{"compound": "Si(110) with a monolayer of H (one on each outermost Si atom)", "system": "etch step (*Si)(*SiH)2SiCl + HCl(g) → (*Si)(*SiH)SiCl2 + *SiH2 (HCl breaking the Si-Si chain bond), periodic slab with a lateral area of 1.25 nm²", "method": "rev-vdW-DF2//r2SCAN+rVV10", "remark": "not checked against measurements", "reactant adsorption energy (negative if bound) [eV]": -0.20, "product energy relative to the separated reactants [eV]": 0.83}
{"compound": "SiI3CH2CHCH2* → SiI2CH2CHCH2* + I* on the Si-terminated NiSi2(111) surface", "method": "harmonic transition-state theory on r2SCAN+rVV10//rev-vdW-DF2", "remark": "the same calculation in rev-vdW-DF2 missed its lab check on barriers", "log10 kf(200 °C) in s⁻¹": 6.6, "log10 kf(300 °C) in s⁻¹": 7.7, "log10 kf(400 °C) in s⁻¹": 8.5, "log10 of the backward rate constant in site⁻¹ s⁻¹ at 300 °C and unit coverages": -3.6, "log10 of the probability of reaction per surface impingement from the gas at 300 °C": -0.3}
{"compound": "w-AlN", "system": "N_i, minimum-energy configuration at every charge state", "method": "r²SCAN", "remark": "not checked against measurements", "lowest eigenvalue of the elastic dipole tensor in charge state 0 (positive for lattice expansion) [eV]": 11.3, "intermediate eigenvalue of the elastic dipole tensor in charge state 0 (positive for lattice expansion) [eV]": 11.8, "elastic dipole tensor, max. principal value (q = 0, > 0 for expansion) [eV]": 20.6}
{"compound": "pair of neutral Be and I atoms in vacuum", "system": "lowest electronic state found, unrestricted calculation", "method": "scalar-relativistic r2SCAN", "number of excess majority-spin electrons at a distance of 0.125 Å": 1, "number of excess majority-spin electrons at a distance of 0.15 Å": 1, "number of excess majority-spin electrons at a distance of 0.2 Å": 1, "number of excess majority-spin electrons at a distance of 0.25 Å": 1, "number of excess majority-spin electrons at a distance of 0.35 Å": 1, "number of excess majority-spin electrons at a distance of 0.4 Å": 1}
{"compound": "Al3Nb", "space_group": "I4/mmm, no. 139", "system": "Nb_Al, Al site, Wyckoff position 4d, Al3Ti-type (D0_22)", "method": "r2SCAN + defect scattering theory", "remark": "not checked against measurements; only the initial slope, as a whole at.% may add far less; may not be converged with the cell's size", "isotropic average of the dilute-limit defect resistivity per at.% [μΩ cm per at.%]": 93.4, "dρ_0,a/dc (c → 0) [μΩ cm per at.%]": 89.2, "specific residual resistivity along the c axis (dilute limit) [μΩ cm per at.%]": 102}
{"compound": "Sn-substituted 4H-SiC (P63mc, 6.25% of C atoms replaced, dopant density 3.0×10²¹ cm⁻³)", "system": "neutral impurity under periodic boundary conditions, hexagonal-layer site surrounded by 4 Si, site-symmetry group 3m, cell held at the undoped r2SCAN lattice, without spin-orbit coupling", "method": "LAK on r2SCAN geometries", "remark": "not checked against measurements; another form is close in energy, and other methods may prefer it; the doped cell is a semimetal", "doping shift ΔEv of the lowest-energy component of the split VB edge [eV]": -0.336, "spectral weight of the lowest sublevel of the split valence band edge [%]": 69, "shift of the second-lowest VBM sublevel (doped − undoped) [eV]": 2.751, "spectral weight (SW) of the second lowest of the levels split from the top of the valence band [%]": 10}
{"compound": "[Co(NH3)4(H2O)2]³⁺(aq) + NH3(aq) ⇌ [Co(NH3)5(H2O)]³⁺(aq) + H2O", "method": "ωB97M-V/C-PCM//B3LYP-D4 with no outer waters", "remark": "the same calculation in ωB97M-V/SMD missed its lab check", "log10 K_assoc at T = 25 °C": 9.3}
{"compound": "otherwise H-covered Si(001)-2×1", "system": "reaction SiH2Cl2(g) → SiH2Cl* + Cl* (dissociative adsorption; SiH2Cl goes to the Si atom and Cl to the Ga atom) at the two atoms of one dimer (bare Si and bare Ga), 2.36 nm² cell", "method": "HSE06-D3(BJ)//r2SCAN+rVV10", "remark": "r2SCAN+rVV10 missed its lab check on barriers", "Ea from the adsorbed state [eV]": 0.46, "transition state energy with respect to the isolated reactants [eV]": -0.13, "backward reaction barrier [eV]": 1.07, "ΔE‡_overall, largest rise from any state to a subsequent one [eV]": 0.46}
{"compound": "interstitial C near the interface of SiO2 on 4H-SiC(11-20)", "system": "2.2 Å into the amorphous SiO2 from interface 1, bonded to 1 O + 1 Si at charge +2, bonded to 1 O + 2 Si at charge -2", "method": "TASK", "remark": "one site in one model; shallow levels aren't counted; includes a wider rearrangement of the stack", "thermodynamically stable charge state with EF at the 4H-SiC valence band maximum [e]": 1, "stable defect charge in the n-type limit (EF = E_CBM) of 4H-SiC [e]": 0.00}
{"compound": "amorphous oxide of In and Ga in the atomic ratio 1:1", "system": "In atom (neighbours O at 2.04, 2.07, 2.08 and 2.10 Å; nearest metal Ga at 3.14 Å; 2.22 Å from the defect) at an O vacancy (charge +2; the missing O was bonded to 2 In and 1 Ga; nearest metals In at 2.2 Å, In at 2.4 Å, Ga at 2.8 Å, Ga at 3.1 Å and Ga at 3.4 Å)", "method": "r2SCAN ΔSCF", "remark": "not checked against measurements; a learned potential made the glass; includes a lasting rearrangement of the glass; without the cell's charged background, about 0.2 eV higher per unit of positive charge", "XPS chemical shift ΔEb of the In 3d level relative to its mean in the defect-free film [eV]": 0.64}
{"compound": "Sc(cyclo[CCHCHCHCH]) adsorbed on Al/Sc-terminated Al3Sc(111)", "method": "r2SCAN+rVV10//rev-vdW-DF2", "remark": "the same calculation in rev-vdW-DF2 missed its lab check", "formation energy referenced to solid Sc and gas-phase CH4 and H2 [eV]": 4.71}
{"compound": "the gas-phase reaction P(CF3)Cl2 → PCl2 + CF3", "method": "r2SCAN-D4//PBE0-D3(BJ)", "bond dissociation enthalpy at 298 K [kJ mol⁻¹]": 241.6}